rev-vdW-DF2 predicts that OH on Si-terminated MnP-type RhSi(011) (cell axes b < a < c) pre-covered with 12.6 Si/nm² (1.58 nm² cell) (remark: the surface itself rearranges; the layer rearranges into a higher form than its reference, and a lower one may exist; the search may have missed a lower arrangement of the layer) has a d(O_ads–Si_surf), shortest of 1.68 angstrom and an intra-adsorbate O–H bond length of 0.98 angstrom.